{"formula": "HfTi4NbN6", "sg": "Pm", "case": "neutral B interstitial, 24-atom cell, from the pure elements", "xc": "GGA-PBEsol", "ΔE_f [eV]": 5.6}
{"formula": "CrSb3Se6S2", "sg": "C2/m", "xc": "mBEEF", "remark": "doubtful: it includes the strain energy of another functional's geometry", "ΔE_mix vs. R-3m CrSb3S8 and R-3m CrSb3Se8 [meV/atom]": 1.050}
{"formula": "Ti2RuCoSi2", "sg": "Pmn2_1", "case": "(100) slab, 7.6 Å thick film", "xc": "GGA-PBEsol", "work function φ [eV]": 4.5}
{"formula": "CaCrF6", "sg": "R-3", "case": "Bi-for-Ca substitution, 1 out of 4", "xc": "r2SCAN meta-GGA", "calculated HOMO-LUMO energy gap ΔE_HL [eV]": 0.000}
{"formula": "TaVPt6", "sg": "Pmm2", "xc": "GGA-PBEsol", "average volume per atom [Å^3/atom]": 15}
{"formula": "Rb2FeF5", "sg": "P4/mmm", "case": "neutral missing F atom (2-fold site), 32-atom supercell", "xc": "r2SCAN meta-GGA", "remark": "not the ground state", "average nearest-neighbor outward relaxation at the defect site [Å]": 0.011, "largest displacement of a host atom [Å]": 0.239}
{"formula": "PaCl4", "sg": "I4_1/amd", "case": "(001) slab, 9.4 Å thick film", "xc": "r2SCAN meta-GGA", "maximum spin magnetic moment on a single atom [μB]": 0.965}
{"formula": "ordered Si0.5Sn0.5", "sg": "Fmmm", "case": "(001) slab, H-terminated 21.9 Å slab", "xc": "HSE06 hybrid DFT", "remark": "doubtful", "calculated VBM–CBM gap [eV]": 0.2}
{"formula": "tetragonal YC2", "case": "W-for-Y substitution, 1 out of 16", "xc": "PET-MAD-S 1.6 (machine-learned potential)", "substitutional energy [eV]": 4.7}
{"formula": "GeSi3C", "sg": "R3m", "case": "Ga-for-Si substitution (site 3 of 6), 1 out of 18", "xc": "DFT-LDA", "remark": "doubtful: it includes the strain energy of another functional's geometry", "substitutional energy [eV]": 0.6}
{"formula": "AlB2-type YSi2", "case": "(10-11) slab, 15.7 Å thick film", "xc": "HISS", "calculated VBM–CBM gap [eV]": 0.0, "lab value": "bulk YSi2 (phase not stated): band gap = 0 eV (metallic, no gap)"}
{"formula": "CdI2", "sg": "P-3m1", "case": "sheet, 3 layers", "xc": "HSE06+D3", "mean NN distance [Å]": 3.002, "vertical distance between the top and bottom atoms [Å]": 17.52, "mean interlayer d-spacing [Å]": 7.054}